DFT results

* Hf2Pd3P3 (space group Pnma), (301) surface: DFT (PBEsol) surface energy per unit area 1.57 J/m2
* Li2SnSrTe4 (space group I-42m): hybrid DFT (HSE06) heat of formation -0.99 eV atom⁻¹
* Ag2ZnIn2S5 (space group Cm): r2SCAN with the gap of HSE06, with independent particles largest principal refractive index in the long-wavelength limit 2.48, oscillator energy in the single-oscillator model of refractive index dispersion 4.8 eV
* LiBC4N4 (space group P-43m): r2SCAN+rVV10 K0 32 GPa
* Fe7Ti (space group Pmmm): DFT (r2SCAN) net magnetic moment μ 2.00 μ_B/atom
* CrSnSe3 (space group R-3): r2SCAN+rVV10 heat of formation -0.54 eV atom⁻¹
* spinel CoCr2O4 (space group Fd-3m), temperature: 300: DFT (PBEsol) proportion of heat-carrying phonon scattering caused by 4-phonon interactions at 300 K (Peierls-Boltzmann equation, DFT-PBEsol) 4.8 %, MFP above which phonons contribute half of κL at 300 K from the Boltzmann transport equation with PBEsol 158.1 nm
* LiTlTe (space group P4/nmm), (001) surface: r2SCAN+rVV10 VBM depth below vacuum 4.20 eV
* CaDy3Mn4Si4 (space group P4mm): DFT (r2SCAN) G 57 GPa, tensile modulus 138 GPa
* BeClH (space group Cmc21): HSE06+D3 heat of formation -0.82 eV atom⁻¹
* zircon-type tantalum borate: DFT (r2SCAN) lattice contribution to the thermal conductivity at 300 K, maximized over direction (Boltzmann equation, r2SCAN functional) 51.99 W/m·K, lattice thermal conductivity enhancement on isotopic purification at 300 K (r2SCAN) 0.35 %
* ZrPtSi (space group Pnma): DFT (r2SCAN) heat of formation -1.24 eV atom⁻¹
* Li2GaBS4 (space group I-4): the Bethe-Salpeter equation for an X-ray absorption spectrum (on r2SCAN's bands) X-ray absorption cross section at the first maximum of the sulfur K edge from the Bethe–Salpeter equation 0.25 Mb
* MnOSbSm (space group P4/nmm): DFT (r2SCAN) volume per atom 20.4 Å³/atom
* H7Mg2Sm (space group P41212): HSE06+D3 (remark: 4f moments left out) net magnetic moment μ 0.00 μ_B/atom
* melilite-type CoK2O7V2: r2SCAN+U lowest optical phonon frequency ω_opt(Γ) 59 cm-1